Calculated properties

At the CCSD(T)//ωB97X-D3(BJ) level, e + TiF4(PH3) → F + TiF3(PH3)+ + 2e (dissociative ionization, gas phase) (remark: not checked against measurements; some of this molecule's thresholds have a large triples correction) shows a thermochemical threshold at 0 K of 12.87 eV.